Calculated properties

CoV(BO<sub>3</sub>)<sub>2</sub> [No. 148], element: O, face: (1 0 4) | r²SCAN | E<sub>f</sub>(V_O) at the surface: 1.61 eV
Li<sub>2</sub>AcInSe<sub>4</sub> [No. 152] | r²SCAN | net magnetization: 0.00 μ_B/atom
rutile SnO<sub>2</sub> | r2SCAN+rVV10 | net magnetization: 0.00 μ_B/atom
La<sub>2</sub>ReH<sub>6</sub> [No. 225] | r²SCAN | net magnetization: 0.00 μ_B/atom
Mo<sub>12</sub>Ge<sub>12</sub>Si<sub>12</sub>H [No. 6], no spin | r²SCAN | cell volume per atom: 14.6 A^3/atom
PbCu<sub>16</sub>Cd<sub>8</sub>Si<sub>8</sub>Te<sub>7</sub>S<sub>24</sub> [No. 8] | r2SCANh | heat of formation: -0.52 eV/atom
TmPt [P63/mmc] | r2SCAN with the RPA's correction | mean energy of a vacancy set including the random-phase approximation correction: 2.12 eV
Mg<sub>2</sub>TlSn<sub>2</sub>As<sub>5</sub> [No. 5] | r²SCAN | density ρ: 5.08 g/cm^3 | energy above the lowest-energy combination of other phases: 41 meV atom⁻¹ | energy of cohesion: 2.94 eV/atom
Ba<sub>6</sub>WO<sub>6</sub>F<sub>6</sub> [No. 148] | HSE06 | calculated direct gap E<sub>g</sub>^dir: 4.80 eV | bandgap calculated with spin–orbit coupling (SOC): 4.75 eV
ordered Sn<sub>0.5</sub>Ge<sub>8.5</sub>As [No. 160] | r2SCAN+rVV10 | heat of formation: 0.00 eV/atom
W<sub>4</sub>Rh [No. 123], no spin | r²SCAN | density ρ: 17.91 g/cm^3 | energy of cohesion: 7.31 eV/atom | N(E<sub>F</sub>): 0.692 per eV per atom
V<sub>3</sub>WO<sub>8</sub> [No. 65] | r²SCAN (remark: the magnetic order is undecided) | maximum local magnetic moment: 1.34 μ_B | magnetization: 0.00 T | absolute spin polarisation at the Fermi level: 0.00 % | energy of the lowest non-ferromagnetic order relative to the ferromagnetic state: -1 meV per magnetic atom